DFT results

At the isotropic Eliashberg theory in r²SCAN level, Lu5SbTe5 in No. 12 shows a superconducting temperature by isotropic Eliashberg theory in r2SCAN of 0.0 K.
According to isotropic Eliashberg theory in r²SCAN, BaCu in No. 194 has a superconducting temperature by isotropic Eliashberg theory in r2SCAN of 0.0 K.
According to isotropic Eliashberg theory in r²SCAN, CaZrAs2 in R-3m has a superconducting temperature by isotropic Eliashberg theory in r2SCAN of 0.0 K.
According to isotropic Eliashberg theory in r²SCAN, WAs2 (tungsten diarsenide) in No. 12 has a superconducting temperature by isotropic Eliashberg theory in r2SCAN of 1.7 K.
According to isotropic Eliashberg theory in r²SCAN, Ba2N in R-3m has a superconducting temperature by isotropic Eliashberg theory in r2SCAN of 0.2 K.
At the isotropic Eliashberg theory in r²SCAN level, Sc2Ni12P7 in No. 174 shows a superconducting temperature by isotropic Eliashberg theory in r2SCAN of 0.2 K.
At the isotropic Eliashberg theory in r²SCAN level, LaRuSi in No. 129 shows a superconducting temperature by isotropic Eliashberg theory in r2SCAN of 0.9 K.
According to isotropic Eliashberg theory in r²SCAN, TiAlGe in No. 63 has a superconducting temperature by isotropic Eliashberg theory in r2SCAN of 0.0 K.